We ran rev-vdW-DF2 on the elementary step SiCl3I* + * → SiCl3* + I* on tetragonal MoSi2(112) with Si termination (remark: this method missed its lab check) and found that its activation barrier from the adsorbed reactant is 0.38 eV and its energy of the transition state relative to the gas-phase reactant is -0.14 eV.
When Mo(NH)Br3* decomposition to MoNBr3* + H* over Mo/N-terminated β-Mo2N(001) is calculated with rev-vdW-DF2 (remark: this method missed its lab check; the program warned about an electronic state), the activation barrier from the adsorbed reactant is 1.00 eV.
When CCHCH2CHCCCH2CO(ads) → CH2CCCHCH2CHC(ads) + CO(ads) on Ir(111) is calculated with optB88-vdW//rev-vdW-DF2 (remark: the same calculation in rev-vdW-DF2 missed its lab check), the activation barrier from the adsorbed reactant is 0.78 eV.
When the reaction TiF2* → TiF* + F* on Si/Ti-terminated Ti5Si3(0001) is calculated with RPBE//rev-vdW-DF2 (remark: its magnetic state may differ from rev-vdW-DF2's; the program warned about an electronic state), the activation barrier from the adsorbed reactant is 0.62 eV.
We ran optB88-vdW//rev-vdW-DF2 on the elementary step CHOH* → CH* + OH* on NiSi(111) with mixed Ni/Si termination (remark: the same calculation in rev-vdW-DF2 missed its lab check) and found that its activation barrier from the adsorbed reactant is 0.06 eV.
When CH3OH(a) → CH2OH(a) + H(a) on the Mo(110) surface with a preadsorbed fluorine density of 7.1 atoms/nm² (1.12 nm² cell) is calculated with rev-vdW-DF2 (remark: this method missed its lab check on clean surfaces' barriers; the barrier may be too high, as the path starts above the reactants' lowest state; the layer rearranges into a higher form than its reference, and a lower one may exist), the activation barrier from the adsorbed reactant is 1.01 eV and the energy of the transition state less that on the clean surface, both relative to the gas is 0.23 eV.
We ran optB88-vdW//rev-vdW-DF2 on CO2(ads) → CO(ads) + O(ads) on the Ru(0001) surface (remark: the same calculation in rev-vdW-DF2 missed its lab check) and found that its activation barrier from the adsorbed reactant is 0.23 eV and its energy of the transition state relative to the gas-phase reactant is -0.23 eV.
When the reaction cyclo[CCCH2CHCCCHCH2]* → CCHCH2CCCH2CHC* on Rh(211) is calculated with rev-vdW-DF2 (remark: this method missed its lab check), the activation barrier from the adsorbed reactant is 0.92 eV.
When BH2Cl(ads) → BHCl(ads) + H(ads) on the W(110) surface is calculated with rev-vdW-DF2 (remark: this method missed its lab check), the activation barrier from the adsorbed reactant is 0.47 eV and the energy of the transition state relative to the gas-phase reactant is -2.40 eV.
We ran RPBE//rev-vdW-DF2 on Al(CH3CH(CH2)CH3)Cl* → Al(CH3CH(CH2)CH3)* + Cl* on Al-terminated Al3Ti(110) and found that its activation barrier from the adsorbed reactant is 0.24 eV.
We ran r2SCAN+rVV10//rev-vdW-DF2 on CH2CCHC* → CH2CCC* + H* on the Sc/Si-terminated ScSi(010) surface (lattice constants c < a < b) (remark: the same calculation in rev-vdW-DF2 missed its lab check) and found that its activation barrier from the adsorbed reactant is 1.17 eV.
When loss of one H atom from adsorbed CHC to the surface, forming C2* and H*, on Al-terminated RuAl(100) is calculated with RPBE//rev-vdW-DF2, the activation barrier from the adsorbed reactant is 0.81 eV.